First-principles data

Q: What does GGA-PBEsol give for a neutral Cu vacancy in CuZnBi [F-43m] (24-atom cell, from the pure elements) (remark: doubtful)?
A: The formation energy E_f is -0.24 eV.

Task: estimate the HSE result for hexagonal Ga2S3.
Answer: formation energy per atom -0.79 eV per atom
When Ga2S3 (Cc) is measured, the formation enthalpy is -122.8 kcal/mol (298 K).

Task: estimate the PBEsol+DMFT result for I3 Ru1 [P-31m, No. 162].
Answer: max. long-lived d moment (PM state) 0.611 μB, maximum equal-time d-shell moment 1.474 μB and quasiparticle mass enhancement 1.674

Task: estimate the MACE-MPA-0 (machine-learned potential) result for O6 Sc1 Sr2 Zr1 [P2_1/c, No. 14].
Answer: G_Hill 46.76 GPa, E_Hill 124.3 GPa, ν (Hill average) 0.330, longitudinal wave velocity of the polycrystalline aggregate 6.223 km/s, transverse wave speed c_T in a polycrystalline solid 3.138 km/s and Debye temperature (elastic) 432.1 K

Q: What does GGA-PBEsol give for Al4 As2 Cd1 P2 S1 [Pm, No. 6]?
A: The formation energy per atom is -0.53 eV per atom.

Q: What does r²SCAN give for Pd8 Rh1(100) [I4/mmm, No. 139] (slab thickness = 8.2 Å)?
A: The mean nearest-neighbor separation is 2.681 Å, the film thickness t from the outermost nuclear positions is 6.741 Å and the shortest interatomic contact is 2.673 Å.

Q: What does PBEsol+D3 give for an ultrathin sheet of In1 O3 Sb1 [R-3, No. 148] (2L)?
A: The m_e* is 1.62 m₀.

Task: estimate the MACE-MPA-0 (machine-learned potential) result for a neutral V_{Zn} center in Al3 Y2 Zn1 [Fmmm, No. 69] (36-atom cell, chemical potentials of the pure elements).
Answer: formation energy E_f 1.64 eV

Q: What does HSE12 give for a neutral Ir-on-Pt antisite (next to 6 Ir, 2 Pt and 4 Ti) in Ti2Ir3Pt3 [Pmmm] (32-atom cell)?
A: The density of states within about 0.4 eV of the Fermi energy is 0.297 states/eV per atom.

Task: estimate the TASK result for P substituting for Se (site 2 of 5) in a sheet of W2Mo3Se10 (1 in 20).
Answer: valence band maximum below the vacuum level 5.25 eV

Task: estimate the r²SCAN result for the (11-20) surface of CaHgI2 [R-3m] (15.4 Å film).
Answer: CBM depth below vacuum 2.33 eV

Task: estimate the r²SCAN result for the (11-20) surface of hcp Au [P63/mmc] (5.7 Å film).
Answer: mean nearest-neighbor separation 2.691 Å, film thickness t from the outermost nuclear positions 3.922 Å and shortest interatomic contact 2.691 Å